First-principles data

| formula | system | theory | remark | segregation energy at the most stable site, relative to a substitutional site in bulk RuAl (negative = favorable segregation) [eV] |
|---|---|---|---|---|
| Ag substituting for Al at the Σ5 (310)[001] symmetric tilt grain boundary in RuAl with the CsCl structure | A = 0.84 nm² per solute | DFT-r2SCAN | not checked against measurements | -1.67 |